Calculated properties

- gas-phase reaction [Zr(OMe)4]2 → 2 Zr(OMe)4: ωB97M-V//PBE0-D3(BJ) (remark: not checked against measurements) dissociation enthalpy at 298 K 138.7 kJ/mol, Gibbs energy of reaction at 298 K and 1 bar 89 kJ/mol, Gibbs energy of reaction at 500 K and 1 bar 55 kJ/mol, Gibbs energy of reaction at 700 K and 1 bar 23 kJ/mol
- neutral K atom interacting with a neutral Sr atom in vacuum, lowest electronic state found, relative to the separate atoms: scalar-relativistic PBE0 (remark: not checked against measurements) interaction energy (1.2 Å apart) 70.56 eV, interaction energy (1.3 Å apart) 50.23 eV, interaction energy (1.4 Å apart) 36.33 eV, interaction energy (1.5 Å apart) 26.55 eV, interaction energy (1.6 Å apart) 19.52 eV, interaction energy (1.8 Å apart) 10.89 eV
- adlayer of NbCp on Si-terminated NbSi2(10-12), 1.53 nm² cell: RPBE//rev-vdW-DF2 (remark: not checked against measurements; the program warned about an electronic state) mean formation energy per adsorbate (5.2 per nm², against Nb(s), CH4(g) and H2(g)) 7.33 eV
- NdScO3 perovskite, stress-free, space group Pnma, pseudocubic axes a ≤ b ≤ c: r²SCAN+rVV10 (remark: not checked against measurements) mean bond angle at the anions that join octahedra 145.7 degrees, largest deviation of a cell angle from 90° 2.2 degrees